Simulation summary

Ti substituting for Ni at the coincidence interface of NiAl(110) with Si-terminated 3C-SiC(111) (one solute atom per 1.16 nm², matched at 10:14 surface cells, rotated by 10.9°, SiC strained by 1.4% and -0.6%) was studied in r²SCAN (remark: this method missed its lab check; an idealized interface, with no sites tried inside the SiC), where its Rice-Wang change in the work of separation per solute atom (negative if embrittling) (solute on the NiAl fracture surface) equals 1.40 eV and its change in the work of separation per area (solute on the NiAl fracture surface) equals 0.19 J/m².

Within r²SCAN, S at the coincidence interface of Mo(110) with Ti(0001) (one solute atom per 1.05 nm², matched at 15:14 surface cells, rotated by 0.4°, Ti strained by 1.4% and -0.6%) (remark: this method missed its lab check; an idealized interface, with no sites tried inside the Ti; the partner has distorted; a lower, rearranged form isn't counted; the host has moments that may be an artifact) is found to have a Rice-Wang change in the work of separation per solute atom (negative if embrittling) (solute on the Ti fracture surface) of -1.25 eV and a change in the work of separation per area (solute on the Ti fracture surface) of -0.19 J/m².

Al at the Mo(110)/bilayer graphene coincidence interface (solute density one per 1.12 nm², 16:22 coincidence cell, 6.2° rotation, graphene strained by -0.1% and -2.6%) was studied in RPBE+D4 (remark: the same calculation in r2SCAN missed its lab check; an idealized interface, with no sites tried inside the graphene; its dispersion energy is unsure; its electronic state is unsure), where its Rice-Wang change in the work of separation per solute atom (negative if embrittling) (solute on the Mo fracture surface) equals -0.27 eV.

Within GGA-PBEsol, Cu substituting for W at the coincidence interface of tetragonal WSi2(110) with Ta-terminated WC-type TaN(0001) (one solute atom per 0.71 nm², matched at 4:9 surface cells, rotated by 0.2°, TaN strained by 3.1% and 2.3%) (remark: the same calculation in r2SCAN missed its lab check; an idealized interface, with no sites tried inside the TaN; the conductor would break within itself first) is found to have a Rice-Wang change in the work of separation per solute atom (negative if embrittling) (solute on the TaN fracture surface) of 0.48 eV.

Au at the Σ17 (410) symmetric tilt grain boundary ([001] tilt axis) in fcc Cu (1 solute atom per 0.79 nm²) was studied in GGA-PBEsol (remark: only its sign in r2SCAN was checked against measurements), where its Rice-Wang change in the work of separation per solute atom (negative if embrittling) (solute at its most stable site on either fracture surface) equals 0.17 eV.

Within r²SCAN, Sb substituting for Si at the tetragonal WSi$_{2}$(110)/N-terminated TiN(111) coincidence interface (1 solute per 0.71 nm², 4:9 surface unit cell match, twist angle 0.2°, TiN strain 1.2% and 0.4%) (remark: this method missed its lab check; an idealized interface, with no sites tried inside the TiN; the fracture surfaces are metastable) is found to have a Rice-Wang change in the work of separation per solute atom (negative if embrittling) (solute on the WSi2 fracture surface) of -2.04 eV and a change in the work of separation per area (solute on the WSi2 fracture surface) of -0.46 J/m².

Within GGA-PBEsol, Sb substituting for Si at the coincidence interface of Si-terminated NiSi2(111) with Ti-terminated TiN(111) (one solute atom per 0.88 nm², matched at 7:12 surface cells, rotated by 10.9°, TiN strained by -2.8% and -2.8%) (remark: the same calculation in r2SCAN missed its lab check; an idealized interface, with no sites tried inside the TiN; the conductor would break within itself first) is found to have a Rice-Wang change in the work of separation per solute atom (negative if embrittling) (solute on the TiN fracture surface) of -1.95 eV.

Within r²SCAN, interstitial C at the Σ9 (221)[1-10] symmetric tilt grain boundary in CsCl-type RuAl (one solute atom per 0.80 nm²) (remark: not checked against measurements; the fracture surfaces are metastable; the host has moments that may be an artifact) is found to have a Rice-Wang change in the work of separation per solute atom (negative if embrittling) (solute at its most stable site on either fracture surface) of -0.57 eV, a change in the work of separation per area (solute at its most stable site on either fracture surface) of -0.11 J/m² and a free-surface segregation energy from an interstitial site in bulk RuAl (negative if bound) (solute at its most stable site on either fracture surface) of -1.54 eV.

interfacial P in the Cu(111)/Ti-TiN(111) coincidence interface (Ti-terminated TiN) (1 solute per 0.66 nm², 4:3 surface unit cell match, twist angle 30°, TiN strain -2.4% and -2.4%) was studied in r²SCAN (remark: this method missed its lab check; an idealized interface, with no sites tried inside the TiN; the conductor would break within itself first), where its Rice-Wang change in the work of separation per solute atom (negative if embrittling) (solute on the TiN fracture surface) equals -1.20 eV and its change in the work of separation per area (solute on the TiN fracture surface) equals -0.29 J/m².

the Sb_Si substitutional defect at the coincidence-site-lattice interface of Si-terminated CoSi$_{2}$(111) and Ti(0001) (1 solute per 0.86 nm², 7:12 surface unit cell match, twist angle 10.9°, Ti strain -2.2% and -2.2%) was studied in r²SCAN (remark: this method missed its lab check; an idealized interface, with no sites tried inside the Ti; the partner has distorted; the fracture surfaces are metastable; the host has moments that may be an artifact; the interface was relaxed in a higher electronic state; the conductor would break within itself first), where its Rice-Wang change in the work of separation per solute atom (negative if embrittling) (solute on the Ti fracture surface) equals -2.01 eV and its change in the work of separation per area (solute on the Ti fracture surface) equals -0.38 J/m².

Si at the [001] Σ13 (510) symmetric tilt grain boundary in fcc Al (1 solute atom per 1.22 nm²) was studied in GGA-PBEsol (remark: only its sign in r2SCAN was checked against measurements), where its Rice-Wang change in the work of separation per solute atom (negative if embrittling) (solute at its most stable site on either fracture surface) equals 0.00 eV.

S segregated at the Σ5 (210)[001] symmetric tilt grain boundary in bcc W (1 solute atom per 0.90 nm²) was studied in RPBE (remark: only its sign in r2SCAN was checked against measurements), where its Rice-Wang change in the work of separation per solute atom (negative if embrittling) (solute at its most stable site on either fracture surface) equals -2.49 eV.

Si substituting for Al at the coincidence interface of IrAl(110) with Ta-terminated WC-type TaN(0001) (1 solute per 1.14 nm², 9:16 surface unit cell match, twist angle 5.9°, TaN strain -0.4% and -4.2%) was studied in r²SCAN (remark: this method missed its lab check; an idealized interface, with no sites tried inside the TaN; the host has moments that may be an artifact; the conductor would break within itself first), where its Rice-Wang change in the work of separation per solute atom (negative if embrittling) (solute on the TaN fracture surface) equals 2.48 eV and its change in the work of separation per area (solute on the TaN fracture surface) equals 0.35 J/m².

W in place of Sc at the Σ = 3 (112) symmetric tilt grain boundary (tilt axis [1$\bar{1}$0]) in L1_2 Al$_{3}$Sc (1 solute atom per 1.64 nm²) was studied in r²SCAN (remark: not checked against measurements; the host has moments that may be an artifact; the cut leaves faces that lie above the crystal's plain ones), where its Rice-Wang change in the work of separation per solute atom (negative if embrittling) (solute left where the cleavage finds it) equals 0.96 eV, its change in the work of separation per area (solute left where the cleavage finds it) equals 0.09 J/m² and its free-surface segregation energy from a substitutional site in bulk Al3Sc (negative if bound) (solute left where the cleavage finds it) equals -0.28 eV.

Within GGA-PBEsol, B substituting for Si at the coincidence interface of C54 TiSi$_{2}$(001) with N-terminated TiN(111) (1 solute atom/1.38 nm², supercell matching 7:19 surface cells, rotation θ = 4.2°, ε(TiN) = -3.1%, -3.6%, with a < b < c) (remark: the same calculation in r2SCAN missed its lab check; an idealized interface, with no sites tried inside the TiN; may depend strongly on the coverage; the conductor would break within itself first; the fracture surfaces are metastable) is found to have a Rice-Wang change in the work of separation per solute atom (negative if embrittling) (solute on the TiSi2 fracture surface) of -0.44 eV.

Within GGA-PBEsol, S at the coincidence-site interface formed by Mo(110) and wurtzite-type AlN(000$\bar{1}$) with N termination (1 solute per 0.84 nm², 6:5 surface unit cell match, twist angle 19.5°, AlN strain 1.4% and -0.6%) (remark: the same calculation in r2SCAN missed its lab check; an idealized interface, with no sites tried inside the AlN) is found to have a Rice-Wang change in the work of separation per solute atom (negative if embrittling) (solute on the Mo fracture surface) of -1.92 eV.